Task: estimate the DD-PBE0 on HSE06 geometries result for Mg_Si in diamond cubic silicon (Fd-3m) (charge +1, spin 3/2, about Td symmetry, nucleus: Si with 4 Si at 2.33 to 2.36 Å, 3.9 Å from the atom with the most spin, mean of 12 alike) (remark: the isotropic part lacks core polarization).
Answer: ²⁹Si isotropic hf coupling (Axx + Ayy + Azz)/3 1.17 MHz and anisotropic ²⁹Si hyperfine constant b (A∥ = a + 2b) -1.13 MHz

Q: What does DD-PBE0 on HSE06 geometries give for Cu_Si in 4H-silicon carbide (4H polytype, charge +1, spin 1, on the hexagonal site of Si, about C1 symmetry, nucleus: Si with 4 C at 1.86 to 1.89 Å, 1.86 Å from the atom with the most spin) (remark: rough, as it's sensitive to the k-mesh; the isotropic part lacks core polarization)?
A: The ²⁹Si isotropic hf coupling (Axx + Ayy + Azz)/3 is 7.79 MHz and the anisotropic ²⁹Si hyperfine constant b (A∥ = a + 2b) is -0.63 MHz.